## protactinium dicarbide, (001) film, with a thickness of about 9 Å
LDA results
density of electronic states g(E) within roughly 0.2 eV on either side of the Fermi level: 0.793 states/eV per atom

## gold monosulfide, (10-10) film, with a thickness of about 10 Å
revPBE results
density of electronic states g(E) within roughly 0.2 eV on either side of the Fermi level: 0.712 states/eV per atom

## S1 Se3 Ta2 (space group Pm), sheet, 2L
rev-vdW-DF2 results
density of electronic states g(E) within roughly 0.2 eV on either side of the Fermi level: 0.712 states/eV per atom

## (11-20) Cd1 Cu2 Sn1 surface (space group P-6m2), 4.2 Å thin film
GGA-PBEsol results
density of electronic states g(E) within roughly 0.2 eV on either side of the Fermi level: 0.680 states/eV per atom

## (010) Mo1 W1 surface (space group Cmmm), 4.4 Å thin film
rev-vdW-DF2 results
density of electronic states g(E) within roughly 0.2 eV on either side of the Fermi level: 1.072 states/eV per atom

## (10-10) hcp lanthanum metal surface (space group P63/mmc), 12.7 Å thin film
r²SCAN results
density of electronic states g(E) within roughly 0.2 eV on either side of the Fermi level: 1.734 states/eV per atom

## (110) Al2 Ru1 surface (space group Fm-3m), 4.1 Å thin film
GGA-PBEsol results
density of electronic states g(E) within roughly 0.2 eV on either side of the Fermi level: 0.438 states/eV per atom

## Ru1 Ta2 W1 (space group P4/mmm)
WC results
density of electronic states g(E) within roughly 0.2 eV on either side of the Fermi level: 0.430 states/eV per atom
average electron speed at the Fermi level: 3.841 10⁵ m/s

## (110) In1 Li3 surface (space group Fm-3m), 7.0 Å thin film
RPBE results
remark: doubtful
density of electronic states g(E) within roughly 0.2 eV on either side of the Fermi level: 0.430 states/eV per atom

## (110) Ge1 Ni2 Si1 surface (space group Pmm2), 6.8 Å thin film
GGA-PBEsol results
density of electronic states g(E) within roughly 0.2 eV on either side of the Fermi level: 0.371 states/eV per atom

## (110) Ge1 Pb1 surface (space group F-43m), 6.8 Å thin film
GGA-PBE results
density of electronic states g(E) within roughly 0.2 eV on either side of the Fermi level: 0.423 states/eV per atom

## CsCl-type nickel monoaluminide
revPBE results
density of electronic states g(E) within roughly 0.2 eV on either side of the Fermi level: 0.424 states/eV per atom
average electron speed at the Fermi level: 7.274 10⁵ m/s

## (001) Pt1 W1 surface (space group Pmma), 15.0 Å thin film
rev-vdW-DF2 results
density of electronic states g(E) within roughly 0.2 eV on either side of the Fermi level: 0.756 states/eV per atom

## (010) Hf1 O4 V1 surface (space group Cmmm), 6.6 Å thin film
GGA-PBEsol results
density of electronic states g(E) within roughly 0.2 eV on either side of the Fermi level: 0.348 states/eV per atom
spin polarization ratio near the Fermi energy: 100 %
maximum spin magnetic moment on a single atom: 0.792 μ_B

## (100) Hf1 N6 Ti3 Zr2 surface (space group C2/m), 4.7 Å thin film
optB88-vdW results
density of electronic states g(E) within roughly 0.2 eV on either side of the Fermi level: 0.673 states/eV per atom

## (11-20) Mo1 Ta1 W1 surface (space group P3m1), 9.1 Å thin film
GGA-PBE results
density of electronic states g(E) within roughly 0.2 eV on either side of the Fermi level: 0.736 states/eV per atom

## (10-10) Co2 Mg1 surface (space group P63/mmc), 4.1 Å thin film
GGA-PBEsol results
density of electronic states g(E) within roughly 0.2 eV on either side of the Fermi level: 1.555 states/eV per atom
spin polarization ratio near the Fermi energy: -66.78 %
maximum spin magnetic moment on a single atom: 1.645 μ_B

## Ta1 Te8 Zr3 (space group P2/m), sheet, 1-layer slab
PBE+D3(BJ) results
remark: doubtful
density of electronic states g(E) within roughly 0.2 eV on either side of the Fermi level: 0.494 states/eV per atom

## (0001) A7 elemental antimony surface, 7.3 Å thin film
GGA-PBE results
density of electronic states g(E) within roughly 0.2 eV on either side of the Fermi level: 0.088 states/eV per atom

## alpha-MnTe (space group P63/mmc), (10-10) surface, 7.3 Å film
GGA-PBE results
remark: not the ground state
density of electronic states g(E) within roughly 0.2 eV on either side of the Fermi level: 0.598 states/eV per atom
spin polarization ratio near the Fermi energy: 14.07 %
maximum spin magnetic moment on a single atom: 3.811 μ_B

## (111) fcc elemental tin surface, 13.9 Å thin film
GGA-PBE results
density of electronic states g(E) within roughly 0.2 eV on either side of the Fermi level: 0.532 states/eV per atom

## (11-20) Ir1 Ru1 surface (space group P-6m2), 5.5 Å thin film
GGA-PBEsol results
density of electronic states g(E) within roughly 0.2 eV on either side of the Fermi level: 1.622 states/eV per atom

## indium monoarsenide, (001) film, with a thickness of about 14 Å
LDA results
density of electronic states g(E) within roughly 0.2 eV on either side of the Fermi level: 0.635 states/eV per atom

## Nb1 O4 Ti1 (space group Cmmm)
GGA-PBE results
density of electronic states g(E) within roughly 0.2 eV on either side of the Fermi level: 0.568 states/eV per atom

## (100) Ni2 Sc1 Si2 surface (space group I4/mmm), 3.8 Å thin film
GGA-PBE results
density of electronic states g(E) within roughly 0.2 eV on either side of the Fermi level: 0.699 states/eV per atom

## (10-10) hcp aluminium surface (space group P63/mmc), 7.4 Å thin film
GGA-PBE results
remark: doubtful
density of electronic states g(E) within roughly 0.2 eV on either side of the Fermi level: 0.433 states/eV per atom

## (11-20) C1 N1 Nb1 Ta1 surface (space group R-3m), 4.7 Å thin film
r²SCAN results
density of electronic states g(E) within roughly 0.2 eV on either side of the Fermi level: 0.579 states/eV per atom

## rock-salt SiC (space group Fm-3m), (001) surface, 8.1 Å film
PBE+D3 results
density of electronic states g(E) within roughly 0.2 eV on either side of the Fermi level: 0.304 states/eV per atom

## C1 Cd1 Si1 Te1 (space group P3m1)
GGA-PBE results
density of electronic states g(E) within roughly 0.2 eV on either side of the Fermi level: 0.249 states/eV per atom
average electron speed at the Fermi level: 3.277 10⁵ m/s

## Mo1 W3 (space group R-3m)
r²SCAN results
density of electronic states g(E) within roughly 0.2 eV on either side of the Fermi level: 0.438 states/eV per atom
average electron speed at the Fermi level: 8.075 10⁵ m/s

## (111) bcc elemental iron surface (space group Im-3m), 4.0 Å thin film
WC results
density of electronic states g(E) within roughly 0.2 eV on either side of the Fermi level: 1.318 states/eV per atom
spin polarization ratio near the Fermi energy: 7.19 %
maximum spin magnetic moment on a single atom: 2.720 μ_B

## (111) β1-trinickel silicide surface, 4.0 Å thin film
GGA-PBE results
density of electronic states g(E) within roughly 0.2 eV on either side of the Fermi level: 1.139 states/eV per atom